Simulation summary

ordered Ba0.5Sr0.5AgO2 [I4/mmm, tetragonal] by r2SCAN → L* 58, color coordinate a* 18, CIE 1976 b* coordinate 26, CIE 1976 a,b chroma 32
Sc2HfPd5 [Pbam, orthorhombic] by r2SCAN → L* 76, color coordinate a* -3, CIE 1976 b* coordinate 9, CIE 1976 a,b chroma 10
Sc11Ni4Al9 [Cmmm] by r2SCAN → L* 78, color coordinate a* 1, CIE 1976 b* coordinate 1, CIE 1976 a,b chroma 2
CaLa2Ru6P6 [Immm, orthorhombic] by r2SCAN → L* 72, color coordinate a* 2, CIE 1976 b* coordinate -3, CIE 1976 a,b chroma 3
Ca2ZnIn2 [C2/m, monoclinic] by r2SCAN → L* 81, color coordinate a* -1, CIE 1976 b* coordinate 6, CIE 1976 a,b chroma 7
ScNi2Zn2 [C2/m, monoclinic] by r2SCAN → L* 78, color coordinate a* 0.00, CIE 1976 b* coordinate 3, CIE 1976 a,b chroma 3
BaNi5P2 [Immm, orthorhombic] by r2SCAN → L* 76, color coordinate a* -1, CIE 1976 b* coordinate 4, CIE 1976 a,b chroma 5
Sc5Ni2Al4 [Pbam, orthorhombic] by r2SCAN → L* 78, color coordinate a* -1, CIE 1976 b* coordinate 2, CIE 1976 a,b chroma 2
PdAu [C2/m, monoclinic] by r2SCAN → L* 81, color coordinate a* 1, CIE 1976 b* coordinate 5, CIE 1976 a,b chroma 5
ordered Hf2.5Ti2.5Si3 [Amm2, orthorhombic] by r2SCAN → L* 79, color coordinate a* 0.00, CIE 1976 b* coordinate 2, CIE 1976 a,b chroma 2
CaIn4 [Imma] by r2SCAN → L* 92, color coordinate a* 0.00, CIE 1976 b* coordinate 2, CIE 1976 a,b chroma 2
SrYMg2 [P4/mmm, tetragonal] by r2SCAN → L* 74, color coordinate a* 5, CIE 1976 b* coordinate -5, CIE 1976 a,b chroma 7
ordered SrAg2Sn1.5Ge0.5 [P-4m2, tetragonal] by r2SCAN → L* 75, color coordinate a* 14, CIE 1976 b* coordinate 14, CIE 1976 a,b chroma 20
LaPt4B [P6/mmm] by r2SCAN → L* 80, color coordinate a* -1, CIE 1976 b* coordinate 3, CIE 1976 a,b chroma 4
SrIr3Si7 [R-3c, rhombohedral] by r2SCAN → L* 71, color coordinate a* 3, CIE 1976 b* coordinate -3, CIE 1976 a,b chroma 4
NbWSi [Pnma, orthorhombic] by r2SCAN → L* 78, color coordinate a* 0.00, CIE 1976 b* coordinate 1, CIE 1976 a,b chroma 1
PtIn3Ga3Ge2 [P-62m, hexagonal] by r2SCAN → L* 90, color coordinate a* -1, CIE 1976 b* coordinate 0.00, CIE 1976 a,b chroma 1
BaPdAl4 [Pmma] by r2SCAN → L* 78, color coordinate a* 1, CIE 1976 b* coordinate -4, CIE 1976 a,b chroma 5
K2LiZnF6 [Fm-3m, cubic] by r2SCAN → L* 24, color coordinate a* -19, CIE 1976 b* coordinate -16, CIE 1976 a,b chroma 25
Sc2NiB6 [Pbam, orthorhombic] by r2SCAN → L* 72, color coordinate a* -1, CIE 1976 b* coordinate 1, CIE 1976 a,b chroma 2
Ni3P [I-4, tetragonal] by r2SCAN → L* 78, color coordinate a* -2, CIE 1976 b* coordinate 6, CIE 1976 a,b chroma 6
Ba3Pd4Au4 [I-43m, cubic] by r2SCAN → L* 78, color coordinate a* 2, CIE 1976 b* coordinate 3, CIE 1976 a,b chroma 3
Y2Pt4Al3 [Cmce, orthorhombic] by r2SCAN → L* 77, color coordinate a* 0.00, CIE 1976 b* coordinate 7, CIE 1976 a,b chroma 7
VIr2Pt [P4/mmm, tetragonal] by r2SCAN → L* 85, color coordinate a* 0.00, CIE 1976 b* coordinate -1, CIE 1976 a,b chroma 1